tantalum molybdenum nitride TaMoN2 (#156) / PET-OMat-S (machine-learned potential) (remark: without LO-TO splitting) / highest optical phonon frequency at Γ: 650 cm^-1
Ta2W (Fmmm), +1.5% uniaxial strain along [100] / PBEsol / lattice parameter along the a axis: 3.270 Å / b lattice parameter: 4.592 Å / unit-cell edge length c: 13.55 Å / density ρ: 17.81 g/cm^3 / mean nearest-neighbour (NN) spacing: 2.755 Å / shortest W–neighbor distance in the first coordination shell: 2.755 Å
cubic niobium mononitride / PBE (remark: without LO-TO splitting) / highest optical phonon frequency at Γ: 373 cm^-1
ZrSSe (#12) / PBE+D3(BJ) / calculated minimum direct energy gap: 0.507 eV
Ge5SiN8 (R-3m), -1.6% biaxial strain in the (0001) plane / PBE0@PBE / calculated E_gap: 4.14 eV
Ti2W3CN4 (P3m1) / PET-MAD-S 1.6 (machine-learned potential) / cell volume per atom: 10.0 Å³/atom
hafnium titanium nitride HfTiN2 (#123) / LDA / formation energy from the elements: -2.15 eV per atom
Zn5Se2Te3 (#119), [001] axis strained uniaxially by -3% / PET-OMat-S+D3(BJ) (machine-learned potential) / cell volume per atom: 25.7 Å³/atom
InBiPBr, freestanding sheet / PBEsol (remark: doubtful) / E_vac − E_F: 4.81 eV
Ge5SnN8 (Pm) / PBEsol (remark: doubtful) / hole conductivity effective mass (directional harmonic mean): 4.306 m_e
HZO (#7), [100] axis strained uniaxially by +0.5% / MACE-MPA-0+D3(BJ) (machine-learned potential) / strain energy E_s: 0.183 meV atom⁻¹ / tension-positive uniaxial stress: 0.996 GPa
Ga2TeSe (#160) / LDA (remark: doubtful: the gap is so narrow that the bands may be inverted) / hole conductivity effective mass (directional harmonic mean): 0.155 m_e